{"formula": "freestanding (001)-oriented monoclinic ZrO2 (P21/c) thin film with a thickness of 6 cation layers", "case": "2×1 cell, bare, 1 Ce_Zr per 54 Å² cell, dopants in the second cation layer", "xc": "r2SCAN+rVV10", "remark": "not checked against measurements", "mean Ce ECoN": 6.7, "mean distance from Ce to its bonded neighbours [Å]": 2.301, "average q_Bader(Ce) [e]": 2.38, "bond-vector change averaged over bonds far from the dopants [Å]": 0.03}